Relaxed structures from a DFT study of Ar at the Σ7 (321)[-111] symmetric tilt grain boundary in bcc Mo

They can include metastable forms and reference structures, such as a clean host or a free molecule. Learned potentials proposed many of the starting structures, and made any amorphous part.

A slab (ArMo150), relaxed in r2SCAN with the first 20 atoms held:
151
Lattice="7.2764 6.8065 0 -6.3669 6.8065 0 0 0 37.22" pbc="T T F"
Mo 0.014 1.483 17.141
Mo -3.624 8.29 17.141
Mo -0.895 8.29 17.141
Mo 1.833 8.29 17.141
Mo 4.562 8.29 17.141
Mo -2.746 5.765 18.059
Mo -0.018 5.765 18.059
Mo 2.711 5.765 18.059
Mo 5.44 5.765 18.059
Mo 1.801 12.571 18.059
Mo -0.871 1.008 19.441
Mo -4.51 7.814 19.441
Mo -1.781 7.814 19.441
Mo 0.948 7.814 19.441
Mo 3.676 7.814 19.441
Mo -1.858 3.556 19.504
Mo 0.871 3.555 19.504
Mo 3.599 3.556 19.504
Mo -0.039 10.362 19.504
Mo 2.69 10.362 19.504
Mo -2.734 5.774 6.503
Mo -0.006 5.774 6.503
Mo 2.723 5.774 6.503
Mo 5.452 5.774 6.503
Mo 1.813 12.581 6.503
Mo -1.853 3.375 7.245
Mo 0.876 3.375 7.245
Mo 3.605 3.375 7.245
Mo -0.033 10.181 7.245
Mo 2.695 10.181 7.245
Mo -4.537 7.757 7.955
Mo -1.808 7.757 7.955
Mo 0.921 7.757 7.955
Mo 3.649 7.757 7.955
Mo 6.378 7.757 7.955
Mo -3.6 5.328 8.82
Mo -0.872 5.328 8.82
Mo 1.857 5.329 8.82
Mo 4.586 5.328 8.82
Mo 0.947 12.135 8.82
Mo -2.687 2.898 9.653
Mo 0.042 2.897 9.653
Mo 2.77 2.898 9.653
Mo -0.868 9.704 9.653
Mo 1.861 9.704 9.653
Mo -5.423 7.271 10.501
Mo -2.695 7.271 10.501
Mo 0.034 7.271 10.501
Mo 2.763 7.271 10.501
Mo 5.491 7.271 10.501
Mo -1.807 4.832 11.369
Mo 0.922 4.832 11.369
Mo 3.651 4.832 11.369
Mo 0.012 11.638 11.369
Mo 2.741 11.638 11.369
Mo -0.898 2.402 12.2
Mo 1.83 2.402 12.2
Mo -1.808 9.209 12.2
Mo 0.921 9.209 12.2
Mo 3.65 9.209 12.2
Mo -3.63 6.78 13.039
Mo -0.901 6.78 13.039
Mo 1.827 6.78 13.039
Mo 4.556 6.78 13.039
Mo 0.918 13.586 13.039
Mo -2.714 4.348 13.891
Mo 0.015 4.348 13.892
Mo 2.744 4.348 13.892
Mo -0.895 11.154 13.891
Mo 1.834 11.154 13.891
Mo 0.92 1.928 14.705
Mo -2.718 8.734 14.705
Mo 0.011 8.734 14.705
Mo 2.739 8.734 14.705
Mo 5.468 8.734 14.705
Mo -4.545 6.285 15.542
Mo -1.817 6.285 15.542
Mo 0.912 6.285 15.543
Mo 3.64 6.285 15.543
Mo 6.369 6.285 15.542
Mo -0.895 3.864 16.473
Mo 1.834 3.864 16.474
Mo -1.804 10.671 16.473
Mo 0.924 10.671 16.473
Mo 3.653 10.671 16.473
Mo -2.749 5.81 20.866
Mo -0.021 5.811 20.867
Mo 2.708 5.81 20.866
Mo 5.437 5.81 20.867
Mo 1.799 12.617 20.866
Mo 0.005 1.531 21.752
Mo -3.633 8.338 21.752
Mo -0.904 8.338 21.752
Mo 1.824 8.338 21.752
Mo 4.553 8.338 21.752
Mo -3.628 3.907 22.44
Mo -0.9 3.907 22.44
Mo 1.829 3.907 22.439
Mo -1.809 10.713 22.44
Mo 0.919 10.713 22.44
Mo -4.562 6.332 23.366
Mo -1.833 6.333 23.366
Mo 0.896 6.332 23.365
Mo 3.624 6.333 23.366
Mo 6.353 6.333 23.366
Mo -1.83 1.972 24.19
Mo 0.899 1.972 24.19
Mo -2.74 8.778 24.19
Mo -0.011 8.778 24.19
Mo 2.717 8.778 24.19
Mo -2.734 4.386 25.005
Mo -0.005 4.386 25.005
Mo 2.724 4.387 25.006
Mo -0.914 11.193 25.006
Mo 1.815 11.193 25.006
Mo -0.007 0.012 25.859
Mo -3.645 6.818 25.858
Mo -0.917 6.818 25.858
Mo 1.812 6.819 25.861
Mo 4.541 6.819 25.86
Mo -0.895 2.454 26.722
Mo 1.834 2.455 26.721
Mo -1.805 9.261 26.721
Mo 0.924 9.261 26.722
Mo 3.653 9.26 26.722
Mo -4.524 4.878 27.568
Mo -1.795 4.879 27.568
Mo 0.934 4.88 27.568
Mo 3.662 4.882 27.568
Mo 0.023 11.687 27.567
Mo -5.439 7.315 28.4
Mo -2.711 7.315 28.401
Mo 0.016 7.316 28.402
Mo 2.748 7.316 28.403
Mo 5.475 7.315 28.403
Mo -2.734 2.931 29.273
Mo -0.004 2.934 29.27
Mo 2.724 2.937 29.27
Mo -0.916 9.744 29.269
Mo 1.812 9.741 29.268
Mo -3.694 5.358 29.975
Mo -0.968 5.357 29.974
Mo 1.763 5.361 29.973
Mo 4.491 5.365 29.978
Mo 0.855 12.165 29.975
Mo -4.574 7.757 30.719
Mo -1.851 7.757 30.719
Mo 0.866 7.756 30.71
Mo 3.626 7.761 30.727
Mo 6.35 7.756 30.718
Ar 3.394 8.586 33.987

A slab (ArMo150), relaxed in r2SCAN with the first 20 atoms held:
151
Lattice="7.2764 6.8065 0 -6.3669 6.8065 0 0 0 37.22" pbc="T T F"
Mo 0.014 1.483 17.141
Mo -3.624 8.29 17.141
Mo -0.895 8.29 17.141
Mo 1.833 8.29 17.141
Mo 4.562 8.29 17.141
Mo -2.746 5.765 18.059
Mo -0.018 5.765 18.059
Mo 2.711 5.765 18.059
Mo 5.44 5.765 18.059
Mo 1.801 12.571 18.059
Mo -0.871 1.008 19.441
Mo -4.51 7.814 19.441
Mo -1.781 7.814 19.441
Mo 0.948 7.814 19.441
Mo 3.676 7.814 19.441
Mo -1.858 3.556 19.504
Mo 0.871 3.555 19.504
Mo 3.599 3.556 19.504
Mo -0.039 10.362 19.504
Mo 2.69 10.362 19.504
Ar -5.746 6.616 3.246
Mo -2.724 5.773 6.503
Mo -0.005 5.774 6.503
Mo 2.718 5.774 6.503
Mo 5.435 5.773 6.512
Mo 1.829 12.584 6.494
Mo -1.851 3.374 7.245
Mo 0.876 3.374 7.245
Mo 3.602 3.372 7.246
Mo -0.034 10.183 7.247
Mo 2.694 10.187 7.242
Mo -4.537 7.754 7.951
Mo -1.807 7.757 7.955
Mo 0.921 7.76 7.955
Mo 3.647 7.76 7.955
Mo 6.376 7.758 7.957
Mo -3.601 5.329 8.819
Mo -0.871 5.328 8.822
Mo 1.856 5.328 8.821
Mo 4.584 5.329 8.821
Mo 0.948 12.136 8.819
Mo -2.688 2.898 9.653
Mo 0.041 2.896 9.653
Mo 2.77 2.897 9.653
Mo -0.868 9.705 9.653
Mo 1.86 9.706 9.653
Mo -5.424 7.27 10.5
Mo -2.695 7.271 10.501
Mo 0.034 7.271 10.501
Mo 2.762 7.271 10.501
Mo 5.491 7.271 10.5
Mo -1.807 4.832 11.369
Mo 0.922 4.832 11.37
Mo 3.65 4.832 11.37
Mo 0.012 11.639 11.367
Mo 2.741 11.639 11.368
Mo -0.898 2.403 12.2
Mo 1.83 2.402 12.2
Mo -1.808 9.209 12.2
Mo 0.921 9.21 12.2
Mo 3.649 9.209 12.2
Mo -3.63 6.78 13.039
Mo -0.902 6.78 13.039
Mo 1.827 6.78 13.039
Mo 4.556 6.78 13.039
Mo 0.917 13.586 13.039
Mo -2.714 4.348 13.892
Mo 0.015 4.348 13.892
Mo 2.743 4.348 13.891
Mo -0.895 11.154 13.892
Mo 1.833 11.154 13.891
Mo 0.92 1.928 14.705
Mo -2.718 8.734 14.705
Mo 0.01 8.734 14.705
Mo 2.739 8.735 14.705
Mo 5.468 8.734 14.705
Mo -4.546 6.285 15.542
Mo -1.817 6.285 15.542
Mo 0.912 6.285 15.543
Mo 3.64 6.285 15.543
Mo 6.369 6.285 15.542
Mo -0.895 3.864 16.473
Mo 1.834 3.864 16.474
Mo -1.804 10.671 16.473
Mo 0.924 10.671 16.474
Mo 3.653 10.671 16.473
Mo -2.749 5.811 20.867
Mo -0.021 5.81 20.866
Mo 2.708 5.81 20.867
Mo 5.437 5.81 20.866
Mo 1.798 12.617 20.867
Mo 0.005 1.532 21.752
Mo -3.633 8.338 21.752
Mo -0.904 8.338 21.752
Mo 1.824 8.338 21.752
Mo 4.553 8.338 21.752
Mo -3.628 3.907 22.44
Mo -0.9 3.907 22.44
Mo 1.829 3.907 22.44
Mo -1.809 10.713 22.44
Mo 0.92 10.713 22.44
Mo -4.561 6.333 23.366
Mo -1.833 6.333 23.366
Mo 0.896 6.333 23.366
Mo 3.625 6.333 23.366
Mo 6.353 6.333 23.366
Mo -1.83 1.972 24.19
Mo 0.899 1.972 24.19
Mo -2.74 8.778 24.19
Mo -0.011 8.778 24.19
Mo 2.718 8.778 24.19
Mo -2.733 4.386 25.006
Mo -0.004 4.386 25.006
Mo 2.724 4.386 25.006
Mo -0.914 11.193 25.006
Mo 1.815 11.193 25.006
Mo -0.007 0.012 25.859
Mo -3.645 6.819 25.859
Mo -0.916 6.819 25.859
Mo 1.812 6.819 25.859
Mo 4.541 6.819 25.859
Mo -0.895 2.455 26.722
Mo 1.834 2.454 26.722
Mo -1.804 9.261 26.722
Mo 0.924 9.261 26.722
Mo 3.653 9.261 26.722
Mo -4.524 4.88 27.568
Mo -1.795 4.88 27.568
Mo 0.934 4.88 27.568
Mo 3.662 4.88 27.568
Mo 0.024 11.686 27.568
Mo -5.439 7.315 28.402
Mo -2.711 7.315 28.402
Mo 0.018 7.315 28.402
Mo 2.747 7.315 28.402
Mo 5.475 7.315 28.402
Mo -2.734 2.935 29.27
Mo -0.006 2.935 29.27
Mo 2.723 2.935 29.27
Mo -0.915 9.741 29.27
Mo 1.814 9.741 29.27
Mo -3.694 5.36 29.975
Mo -0.966 5.36 29.975
Mo 1.763 5.36 29.975
Mo 4.492 5.36 29.975
Mo 0.853 12.166 29.975
Mo -4.575 7.758 30.719
Mo -1.847 7.758 30.719
Mo 0.882 7.758 30.719
Mo 3.611 7.758 30.719
Mo 6.339 7.758 30.719

A slab (ArMo150), relaxed in r2SCAN with the first 20 atoms held:
151
Lattice="7.2764 6.8065 0 -6.3669 6.8065 0 0 0 37.22" pbc="T T F"
Mo 0.014 1.483 17.141
Mo -3.624 8.29 17.141
Mo -0.895 8.29 17.141
Mo 1.833 8.29 17.141
Mo 4.562 8.29 17.141
Mo -2.746 5.765 18.059
Mo -0.018 5.765 18.059
Mo 2.711 5.765 18.059
Mo 5.44 5.765 18.059
Mo 1.801 12.571 18.059
Mo -0.871 1.008 19.441
Mo -4.51 7.814 19.441
Mo -1.781 7.814 19.441
Mo 0.948 7.814 19.441
Mo 3.676 7.814 19.441
Mo -1.858 3.556 19.504
Mo 0.871 3.555 19.504
Mo 3.599 3.556 19.504
Mo -0.039 10.362 19.504
Mo 2.69 10.362 19.504
Mo -2.734 5.774 6.503
Mo -0.006 5.774 6.503
Mo 2.723 5.774 6.503
Mo 5.452 5.774 6.503
Mo 1.813 12.581 6.503
Mo -1.852 3.375 7.245
Mo 0.876 3.375 7.245
Mo 3.605 3.375 7.245
Mo -0.033 10.181 7.245
Mo 2.695 10.181 7.245
Mo -4.537 7.757 7.955
Mo -1.808 7.757 7.955
Mo 0.921 7.757 7.955
Mo 3.649 7.757 7.955
Mo 6.378 7.757 7.955
Mo -3.6 5.328 8.82
Mo -0.872 5.328 8.82
Mo 1.857 5.329 8.82
Mo 4.586 5.328 8.82
Mo 0.947 12.135 8.82
Mo -2.687 2.897 9.653
Mo 0.042 2.897 9.653
Mo 2.77 2.897 9.653
Mo -0.868 9.704 9.653
Mo 1.861 9.704 9.653
Mo -5.423 7.271 10.501
Mo -2.695 7.271 10.501
Mo 0.034 7.271 10.501
Mo 2.763 7.271 10.501
Mo 5.491 7.271 10.501
Mo -1.807 4.832 11.369
Mo 0.922 4.832 11.369
Mo 3.651 4.832 11.369
Mo 0.012 11.638 11.369
Mo 2.741 11.638 11.369
Mo -0.898 2.402 12.2
Mo 1.83 2.402 12.2
Mo -1.808 9.209 12.2
Mo 0.921 9.209 12.2
Mo 3.649 9.209 12.2
Mo -3.63 6.78 13.039
Mo -0.901 6.78 13.039
Mo 1.827 6.78 13.039
Mo 4.556 6.78 13.039
Mo 0.918 13.586 13.039
Mo -2.714 4.348 13.892
Mo 0.015 4.348 13.892
Mo 2.744 4.348 13.892
Mo -0.895 11.154 13.891
Mo 1.834 11.154 13.891
Mo 0.92 1.928 14.705
Mo -2.718 8.734 14.705
Mo 0.011 8.734 14.705
Mo 2.739 8.734 14.705
Mo 5.468 8.734 14.705
Mo -4.545 6.285 15.543
Mo -1.817 6.285 15.542
Mo 0.912 6.285 15.542
Mo 3.64 6.285 15.543
Mo 6.369 6.285 15.542
Mo -0.895 3.864 16.473
Mo 1.834 3.864 16.473
Mo -1.804 10.671 16.473
Mo 0.924 10.671 16.473
Mo 3.653 10.671 16.473
Mo -2.749 5.81 20.866
Mo -0.021 5.81 20.867
Mo 2.708 5.81 20.866
Mo 5.436 5.81 20.866
Mo 1.798 12.617 20.867
Mo 0.005 1.531 21.752
Mo -3.633 8.338 21.752
Mo -0.904 8.338 21.752
Mo 1.824 8.338 21.752
Mo 4.553 8.338 21.752
Mo -3.629 3.907 22.439
Mo -0.9 3.907 22.44
Mo 1.829 3.907 22.44
Mo -1.809 10.713 22.44
Mo 0.919 10.713 22.44
Mo -4.562 6.332 23.365
Mo -1.834 6.332 23.366
Mo 0.895 6.332 23.366
Mo 3.624 6.332 23.366
Mo 6.353 6.332 23.366
Mo -1.831 1.972 24.19
Mo 0.898 1.971 24.19
Mo -2.74 8.777 24.19
Mo -0.011 8.778 24.19
Mo 2.717 8.778 24.19
Mo -2.734 4.386 25.005
Mo -0.005 4.386 25.006
Mo 2.724 4.386 25.006
Mo -0.915 11.192 25.005
Mo 1.814 11.193 25.005
Mo -0.008 0.012 25.858
Mo -3.646 6.819 25.861
Mo -0.917 6.818 25.86
Mo 1.812 6.818 25.859
Mo 4.541 6.818 25.858
Mo -0.896 2.454 26.721
Mo 1.833 2.454 26.722
Mo -1.805 9.26 26.723
Mo 0.924 9.26 26.722
Mo 3.653 9.261 26.721
Mo -4.524 4.88 27.568
Mo -1.796 4.881 27.568
Mo 0.933 4.88 27.567
Mo 3.662 4.878 27.568
Mo 0.023 11.685 27.568
Mo -5.442 7.315 28.402
Mo -2.71 7.315 28.403
Mo 0.017 7.315 28.403
Mo 2.747 7.314 28.4
Mo 5.474 7.314 28.401
Mo -2.733 2.937 29.27
Mo -0.007 2.937 29.269
Mo 2.721 2.934 29.268
Mo -0.916 9.736 29.275
Mo 1.815 9.74 29.27
Mo -3.695 5.36 29.972
Mo -0.966 5.363 29.977
Mo 1.764 5.358 29.975
Mo 4.491 5.357 29.975
Mo 0.851 12.163 29.974
Mo -4.593 7.757 30.71
Mo -1.831 7.759 30.728
Mo 0.893 7.756 30.718
Mo 3.611 7.756 30.719
Mo 6.333 7.756 30.719
Ar -2.071 8.198 34.032
